Calculated properties

Formula; Space group; Case; Theory; Average outward breathing displacement of the defect's nearest neighbours [Å]; Largest atomic shift in the host crystal [Å]
Hf2TaNb3N6; P3m1; neutral Hf vacancy (site 1 of 2), 48-atom cell; r²SCAN; 0.058; 0.069
LaY3As4; Cmmm; neutral La-on-Y antisite (site 1 of 2), 32-atom cell; r²SCAN; 0.067; 0.073
Ir₂Tm; Fd-3m; neutral Tm vacancy defect, 24-atom cell; PBEsol; -0.021; 0.243
K2PtAs2; C2/c; neutral Pt vacancy, 30-atom cell; r²SCAN; -0.394; 0.844
Sn₃InMg₁₂; P4/mmm; neutral Sn on the Mg site (site 3 of 5), 32-atom cell; r²SCAN; 0.021; 0.037
Y3In4; R-3; neutral In vacancy (8-fold site), 28-atom cell; r²SCAN; -0.097; 0.131
Cr₂SrBa₂O₈; R3m; neutral Ba vacancy defect (6-fold site), 26-atom cell; r²SCAN; 0.054; 0.170
Zr3Ta2Ti3Si8; Pm; neutral Ti vacancy (site 2 of 3), 32-atom cell; r²SCAN; -0.057; 0.123
Al₃GaN₄; Cc; neutral Ga on the Al site (site 3 of 3), 32-atom cell; r²SCAN; 0.046; 0.052
WNbTa₂S₈; Pmm2; neutral W on the Ta site (site 1 of 2), 24-atom cell; r2SCAN+D3(BJ); -0.031; 0.047
Cs2TeCl4I2; I4/mmm; neutral I-on-Te antisite, 36-atom cell; HSE06; -0.050; 0.365
Ga₂Fe₇Sc₃; C2/m; neutral Sc vacancy defect (20-fold site), 36-atom cell; r²SCAN; -0.013; 0.105